First-principles data

We ran harmonic transition-state theory on rev-vdW-DF2 on the reaction COOH* → CO* + OH* on Si-terminated tetragonal MoSi2(112) (remark: this method missed its lab check on barriers) and found that its log10 k_fwd (s⁻¹) at 200 °C is 6.8, its log10 k_fwd (s⁻¹) at 300 °C is 8.1, its log10 k_fwd (s⁻¹) at 400 °C is 9.0 and its base-10 logarithm of the per-site reverse rate constant in s⁻¹ at 300 °C and unit coverages is -0.6.
When an N atom (in C4H12N2Sn; bonded to 2 C and Sn; accepting an H bond from O) of the adsorbed product of the step O-Sn(NMe2)3* + H → O-Sn(NMe2)2* + HNMe2 (earlier: Sn(NMe2)4 binds at O-H and loses NMe2 as HNMe2) on (101) face of alpha-cristobalite SiO2 carrying 4.9 hydroxyls per square nanometre as single silanols (θ = 0.61 nm⁻²) is calculated with PBEsol ΔSCF on r2SCAN+rVV10 geometries (remark: not checked against measurements; the product may have lower forms), the ΔE_B(N 1s) vs. gas-phase Sn[N(CH3)2]4 (N bonded to 2 C and Sn) is 0.46 eV.
When the gas-phase reaction CH3CH2SH + SiCl(OSiH3)3 → HCl + Si(OSiH3)3(SCH2CH3) (second reactant: a molecular model of a chloride; surface modeled: silica) is calculated with PBE0-D3(BJ)//ωB97X-D3(BJ) (remark: not checked against measurements), the ΔH‡(298 K) relative to separated reactants on the singlet surface is 88.3 kJ/mol.
We ran PBE0-D3(BJ) on the gas-phase reaction Mg(NEt2)2 → Mg(NHEt)(NEt2) + C2H4 (remark: not checked against measurements) and found that its enthalpy of reaction at 298 K is 99.8 kJ/mol and its reaction entropy ΔS_r (298 K, 1 bar) is 178 J/(mol K).